DFT results

Q: What does HSE06 give for B on Si's site next to interstitial K in α-quartz SiO2 (space group P3221) (charge +1, spin 1/2, about C1 symmetry, nucleus: K with 7 O at 2.44 to 2.93 Å, part of the defect, 2.44 Å from the atom with the most spin)?
A: The eQV_zz/h for the potassium-39 nucleus is 3.74 MHz, the quadrupolar asymmetry parameter ηQ is 0.30, the Voronoi atomic spin population ρ is -0.001 electrons and the Nd↑ − Nd↓ in the atom's PAW sphere is -0.001 electrons.